Computed values

* Zr4Zn2S (C2/m), (010) surface, 9.4 Å film: r²SCAN work function Φ 3.41 eV
* HfZrCN (I-4m2), (100) surface, 11.5 Å film: HSE06 (remark: doubtful) work function Φ 2.65 eV
* BaNiF6, (11-20) film, about 11 Å thick, with Br for the outermost F: BEEF-vdW work function Φ 5.20 eV
* Ba2 Bi3 O2 Sr4 (I4/mmm, tetragonal), (1 0 1) face, slab thickness = 14.9 Å: PBEsol work function Φ 2.86 eV
* Ag1 Pd2 W1 (P4/mmm, tetragonal), (1 1 0) face, slab thickness = 7.9 Å: MS1 work function Φ 4.45 eV
* UAu2 (P6/mmm), (10-10) surface, 4.1 Å film: r²SCAN (remark: not the ground state) work function Φ 4.69 eV
* SrCuIn3 (I4mm), (100) surface, 9.0 Å film: HSE06 work function Φ 3.56 eV
* RuB2, (110) film, about 7 Å thick: vdW-DF-C09 work function Φ 5.43 eV
* LaFe2PN (Cmcm), (100) surface, 3.7 Å film: PBEsol work function Φ 3.48 eV
* FeSb2O6, (100) film, about 9 Å thick, with S for the outermost O: r²SCAN work function Φ 5.54 eV
* Al4 Mg5 Zn4 (I4/m, tetragonal), (1 0 1) face, slab thickness = 7.6 Å: SOGGA work function Φ 3.89 eV
* Co3 Ir2 Rh1 (P3m1, trigonal), (11-20) face, slab thickness = 5.3 Å: PBEsol work function Φ 4.83 eV
* ScZr2Ni2 (P4/mbm), (100) surface, 14.5 Å film: r²SCAN work function Φ 3.83 eV
* Mo3 Nb2 Ta1 (P4/mmm, tetragonal), (1 1 0) face, slab thickness = 4.5 Å: PBEsol work function Φ 4.54 eV
* FeCo5Al6 (Cmmm), (010) surface, 12.0 Å film: PBEsol work function Φ 4.91 eV
* Bi1 N1 Y2, (100)-oriented film, slab thickness of about 11 Å, surface indexed in the ordered cell: PBEsol work function Φ 3.31 eV
* LaCu2SnSb (P4/nmm), (110) surface, 8.8 Å film: r²SCAN (remark: doubtful: the cells may differ in a second way, such as a distortion that only some of them made, so their differences needn't come from the stated change) work function Φ 3.85 eV
* Rh5Cu (C2/m), (010) surface, 5.6 Å film: PBEsol work function Φ 5.10 eV
* Cu1 Ni1 V2 (P4/mmm, tetragonal), (1 1 0) face, slab thickness = 5.3 Å: r²SCAN+rVV10 work function Φ 4.33 eV
* PtPd8Sn2, (001) film, about 12 Å thick (on the ordered crystal's own axes), with Ni for the outermost Pd: HSE12s (remark: doubtful) work function Φ 3.86 eV
* C3 Hf1 Zr2 (P-3m1, trigonal), (10-10) face, slab thickness = 5.7 Å: HSE06 work function Φ 3.76 eV
* Fe1 In1 Ti2 (P4/mmm, tetragonal), (1 1 0) face, slab thickness = 8.2 Å: MS-B86bl work function Φ 4.28 eV
* Ag1 In4 La5 (P4/mmm, tetragonal), (1 1 0) face, slab thickness = 10.4 Å: r²SCAN work function Φ 2.85 eV
* Ru5 Sc1 Zr4 (P4/mmm, tetragonal), (1 1 0) face, slab thickness = 9.1 Å: MS-PBEl work function Φ 4.12 eV
* TaV2Ru (F-43m), (110) surface, 6.5 Å film: PBEsol work function Φ 4.71 eV
* Nb1 Ti5 Zn6 (Immm, orthorhombic), (0 0 1) face, slab thickness = 11.9 Å: PBEsol work function Φ 4.06 eV
* VO2 (P-1), (010) surface, 10.0 Å film: r²SCAN work function Φ 5.20 eV; vs experiment: VO2 (P21/c): work function = 4.81 eV
* Cr3Fe (R-3m), (0001) surface, 4.8 Å film: r²SCAN (remark: doubtful) work function Φ 3.74 eV
* full-Heusler TiRu2Ge, (1 1 0) face, slab thickness = 4.3 Å: r²SCAN work function Φ 4.39 eV
* C1 Ga1 Mo2 (R3m, rhombohedral), (11-20) face, slab thickness = 7.5 Å: HSE06 work function Φ 3.88 eV
* Mo1 Ni1 Si1 (Pnma, orthorhombic), (1 0 0) face, slab thickness = 11.9 Å: SOGGA work function Φ 4.81 eV
* Co4 Fe3, (001)-oriented film, ~10 Å thick ({100} of the parent cubic lattice): WC work function Φ 3.77 eV